DFT results

Ba2(PO4)Br in Pbcm, #57 / r²SCAN+rVV10 / formation energy from the elements -3.09 eV/atom
Te24O49 in P1, #1 / r²SCAN+rVV10 / formation energy from the elements -1.09 eV/atom
phenakite (Be2SiO4) / r²SCAN / formation energy from the elements -3.01 eV/atom; vs experiment: formation enthalpy -2145.6 kJ/mol, or -3.1768 eV/atom (298 K)
YSi3 in P-6m2, #187 / r²SCAN+rVV10 / formation energy from the elements -0.36 eV/atom
GdSnI8O23F in P1, #1 / r²SCAN+rVV10 / formation energy from the elements -0.76 eV/atom
KBaScWO6 in P42/mmc / r²SCAN / formation energy from the elements -3.00 eV/atom
VO(AsO4) in P4/n, #85 / r²SCAN+D4 / formation energy from the elements -1.89 eV/atom
Ta3Ni4Pt2 in I4/mmm / r²SCAN / formation energy from the elements -0.46 eV/atom